According to DFT-PBE, Sc4SiSb2 [I4/mcm] has a net magnetic moment μ of 0.00 μB per atom.
According to r²SCAN+rVV10, InSnTe [No. 129] has a mass per unit volume of 6.70 g/cc, an energy above the lowest-energy combination of other phases of 194 meV/atom, a cohesive energy of 2.94 eV/atom and a DOS at E_F of 0.32 per eV per atom.
According to r²SCAN+rVV10, SrLaO2I [No. 63] has a net magnetic moment μ of 0.00 μB per atom.
At the DFT-r2SCAN level, YMnNi [No. 62] shows a maximum local magnetic moment of 3.70 μ_B, a μ_0M_s of 0.83 T, an abs((N_↑ − N_↓)/(N_↑ + N_↓)) at E_F of 42 % and a lowest energy among non-FM spin configurations, referenced to FM of 5 meV per magnetic atom.
At the r²SCAN+rVV10 level, PbFCl-type CaHCl [No. 129] shows a calculated energy gap of 4.20 eV.
According to r²SCANh, Hg2Mo2O7 [No. 2] has an E_f of -1.59 eV/atom.
According to DFT-r2SCAN, ZrHg2GeTe [P4/nmm] has a mean atomic volume of 24.9 A^3/atom.
At the DFT-HSE06 level, Si2B2O7 [No. 5] shows a calculated energy gap of 8.28 eV.
According to DFT-r2SCAN, ScMg2Ni6B2P [No. 166] has a shear modulus of 85 GPa and a Young modulus of 218 GPa.
According to DFT-HSE06, CsNiCl3 [P63/mmc] has an E_f of -1.66 eV/atom.
At the DFT-r2SCAN level, Zr3Os3AlSi2 [No. 189] shows a mean atomic volume of 16.2 A^3/atom.
At the r²SCAN+U level, Mn2O(CO3) [No. 9] shows an E_f of -1.78 eV/atom.
At the r²SCAN+rVV10 level, TlScSb2O8 [No. 44] shows an E_f of -1.92 eV/atom.
According to r²SCAN+rVV10, AuW2S4Br [No. 26] has a mass per unit volume of 7.57 g/cc, an energy above the lowest-energy combination of other phases of 32 meV/atom and a cohesive energy of 4.98 eV/atom.
At the DFT-PBEsol level, PaN2 [C2/m] shows a net magnetic moment μ of 0.00 μB per atom.
At the r²SCAN+rVV10 level, ClF5 [No. 79] shows a calculated smallest valence-to-conduction band separation at the same k-point of 3.98 eV.